Calculated properties

formula & symmetry & case & theory & remark & surface energy [J m⁻²] \\
\hline
Pb2SSe & P4/nmm & (001) surface, 12.3 Å film & HSE06 & - & 0.1 \\
ordered W0.5Mo0.5C(100) slab & Imm2 & 5.8 Å thin film & PET-MAD-S 1.6 (machine-learned potential) & - & 3.7 \\
cadmium arsenide (CdAs2) & P41212 & (001) surface, 10.3 Å thin film & PBEsol & - & 0.3 \\
CaNiRuGe2 & I-4m2 & (100) surface, 8.0 Å film & optB86b-vdW & doubtful: it includes the strain energy of another functional's geometry & 1.6 \\
intermetallic Ti4Nb3(101) slab & I4/mmm & 9.7 Å thin film & HSEsol & doubtful: it includes the strain energy of another functional's geometry & 2.1 \\
intermetallic Ir2PdGa3(101) slab & P4/mmm & 8.4 Å thin film & HSE06 & doubtful: it includes the strain energy of another functional's geometry & 1.9 \\
CaGa2SiN4 & I-42m & (100) surface, 7.4 Å film & HISS+SOC & doubtful: it includes the strain energy of another functional's geometry & 2.6 \\
intermetallic Pt7Pd2(0001) slab & P-31m & 20.3 Å thin film & PET-OMat-S (machine-learned potential) & - & 1.4 \\